First-principles data

With r²SCAN, we obtain for NaP2 (space group C2/m) (at 300 K) a frequency below which heat is carried in 100 nm grains (50%) of 100 cm-1 and a frequency below which heat is carried in 100 nm grains (90%) of 459 cm-1.
Calculations on O4 Pr1 Sb1 (space group P21/c) (T/K = 600) with r²SCAN yield a frequency below which heat is carried in 100 nm grains (50%) of 74 cm-1 and a frequency below which heat is carried in 100 nm grains (90%) of 356 cm-1.
Calculations on Ag2 Cr2 S6 Sn1 (space group C2/m) (T/K = 300) with r²SCAN yield a frequency below which heat is carried in 100 nm grains (50%) of 76 cm-1 and a frequency below which heat is carried in 100 nm grains (90%) of 169 cm-1.
Calculations on Mn1 Ni1 Se2 (space group P-3m1) (T/K = 600) with r²SCAN yield a frequency below which heat is carried in 100 nm grains (50%) of 90 cm-1 and a frequency below which heat is carried in 100 nm grains (90%) of 153 cm-1.
Calculations on Mn2VF6 (space group P42/mnm) (at 300 K) with r2SCAN+U yield a frequency below which heat is carried in 100 nm grains (50%) of 87 cm-1 and a frequency below which heat is carried in 100 nm grains (90%) of 194 cm-1.
With r²SCAN, we obtain for As1 Cd1 Ge1 P1 Sn1 (space group P1) (T/K = 300) a frequency below which heat is carried in 100 nm grains (50%) of 54 cm-1 and a frequency below which heat is carried in 100 nm grains (90%) of 106 cm-1.
With r2SCAN+rVV10, we obtain for Ba1 Mg2 Se3 (space group Immm) (T/K = 600) a frequency below which heat is carried in 100 nm grains (50%) of 73 cm-1 and a frequency below which heat is carried in 100 nm grains (90%) of 206 cm-1.
With r2SCAN+rVV10, we obtain for As1 Ca1 Mg1 P1 Sr1 (space group Cmc21) (T/K = 300) a frequency below which heat is carried in 100 nm grains (50%) of 64 cm-1 and a frequency below which heat is carried in 100 nm grains (90%) of 174 cm-1.
Calculations on Ag1 F6 Ni1 (space group P21/c) (T/K = 600) with r2SCAN+U yield a frequency below which heat is carried in 100 nm grains (50%) of 68 cm-1 and a frequency below which heat is carried in 100 nm grains (90%) of 164 cm-1.
With r²SCAN, we obtain for N4 Na2 Np1 Pu1 (space group P2/m) (T/K = 300) a frequency below which heat is carried in 100 nm grains (50%) of 82 cm-1 and a frequency below which heat is carried in 100 nm grains (90%) of 222 cm-1.
With r²SCAN, we obtain for Ba2 N3 Nb1 (space group C2/c) (T/K = 300) a frequency below which heat is carried in 100 nm grains (50%) of 50 cm-1 and a frequency below which heat is carried in 100 nm grains (90%) of 345 cm-1.
With r²SCAN, we obtain for Co1 Ga1 Mn1 Ta1 (space group F-43m) (T/K = 300) a frequency below which heat is carried in 100 nm grains (50%) of 111 cm-1 and a frequency below which heat is carried in 100 nm grains (90%) of 222 cm-1.
Calculations on Cr1 Hf1 O6 Ta1 (space group P42nm) (T/K = 600) with r2SCAN+U yield a frequency below which heat is carried in 100 nm grains (50%) of 89 cm-1 and a frequency below which heat is carried in 100 nm grains (90%) of 267 cm-1.
Calculations on VSiO3 (space group C2/c) (at 600 K) with r2SCAN+U yield a frequency below which heat is carried in 100 nm grains (50%) of 117 cm-1 and a frequency below which heat is carried in 100 nm grains (90%) of 299 cm-1.
Calculations on Sr4Cu2O7 (space group P21/c) (at 600 K) with r²SCAN yield a frequency below which heat is carried in 100 nm grains (50%) of 67 cm-1 and a frequency below which heat is carried in 100 nm grains (90%) of 199 cm-1.
With r²SCAN, we obtain for Hf2 Pd1 Ru1 Sb2 (space group I-42d) (T/K = 600) a frequency below which heat is carried in 100 nm grains (50%) of 71 cm-1 and a frequency below which heat is carried in 100 nm grains (90%) of 138 cm-1.
Calculations on Au2 O4 Pd1 (space group P4/ncc) (T/K = 600) with r²SCAN yield a frequency below which heat is carried in 100 nm grains (50%) of 77 cm-1 and a frequency below which heat is carried in 100 nm grains (90%) of 168 cm-1.
With r²SCAN, we obtain for Au1 In1 Ti1 (space group F-43m) (T/K = 300) a frequency below which heat is carried in 100 nm grains (50%) of 61 cm-1 and a frequency below which heat is carried in 100 nm grains (90%) of 142 cm-1.
With r²SCAN, we obtain for Mn2VSe4 (space group C2/m) (at 300 K) a frequency below which heat is carried in 100 nm grains (50%) of 63 cm-1 and a frequency below which heat is carried in 100 nm grains (90%) of 143 cm-1.
Calculations on Ba3 Br1 In1 Se4 (space group I4/mcm) (T/K = 300) with r2SCAN+rVV10 yield a frequency below which heat is carried in 100 nm grains (50%) of 43 cm-1 and a frequency below which heat is carried in 100 nm grains (90%) of 125 cm-1.
With r²SCAN, we obtain for YSc2N3 (space group Immm) (at 300 K) a frequency below which heat is carried in 100 nm grains (50%) of 159 cm-1 and a frequency below which heat is carried in 100 nm grains (90%) of 349 cm-1.
With r²SCAN, we obtain for Al4 Ba1 O12 Sb2 (space group I4/m) (T/K = 600) a frequency below which heat is carried in 100 nm grains (50%) of 92 cm-1 and a frequency below which heat is carried in 100 nm grains (90%) of 349 cm-1.
With r²SCAN, we obtain for Cr1 Cu1 Mn1 S4 (space group Imma) (T/K = 600) a frequency below which heat is carried in 100 nm grains (50%) of 69 cm-1 and a frequency below which heat is carried in 100 nm grains (90%) of 165 cm-1.
Calculations on F3 O1 Ru1 (space group P212121) (T/K = 300) with r²SCAN yield a frequency below which heat is carried in 100 nm grains (50%) of 68 cm-1 and a frequency below which heat is carried in 100 nm grains (90%) of 280 cm-1.